Simulation summary

compound; symmetry; method; B0 [GPa]
Ge2O7Si2; C2/c; DFT-r2SCAN; 27
Cd3TeS2; Fdd2; r²SCAN+rVV10; 55